First-principles data

With rMS-RPBEl, we obtain for manganese telluride (MnTe2) (R-3m, rhombohedral) ((0001) in-plane biaxial strain of -2.4%, no out-of-plane cell relaxation) a magnetic moment of 1.02 μB/atom.

With HSE06+D3, we obtain for Ga7InSe5S3 (P3m1, trigonal) a lattice constant a of 3.731 Å, a lattice constant c of 32.56 Å, a density of 4.628 g/cm³, a mean distance to the nearest neighbour of 2.435 Å, a shortest distance from Ga to its first shell of neighbours of 2.374 Å and a longest distance from Ga to its first shell of neighbours of 2.622 Å.